4H-SiC (P63mc) doped with bismuth to 1.0×10²¹ cm⁻³ (2.08% of the carbon sites), periodic array of neutral dopants, site beside 4 Si (hexagonal), at the undoped r2SCAN lattice, site symmetry 3m, no spin-orbit coupling | r2SCAN meta-GGA (remark: not checked against measurements; another form is close in energy, and other methods may prefer it; the valence band edge is ill-defined) | theoretical mean energy of the Bi p level in the gap (above the valence band edge) 0.19 eV | theoretical bottom of the Bi p level in the gap (above the valence band edge) -0.03 eV | theoretical top of the Bi p level in the gap (above the valence band edge) 0.38 eV | in-gap Bi p-level filling 100 % | share on Bi of the Bi p level in the gap 28 %
3C-SiC (F-43m) with Bi on 3.12% of the C sites (1.5×10²¹ cm⁻³), periodic array of neutral dopants, at the undoped r2SCAN lattice, no spin-orbit coupling | LAK on r2SCAN geometries (remark: not checked against measurements; the valence band edge is ill-defined) | theoretical mean energy of the Bi p level in the gap (above the valence band edge) 0.33 eV | theoretical bottom of the Bi p level in the gap (above the valence band edge) -0.08 eV | theoretical top of the Bi p level in the gap (above the valence band edge) 0.64 eV | in-gap Bi p-level filling 100 % | share on Bi of the Bi p level in the gap 29 %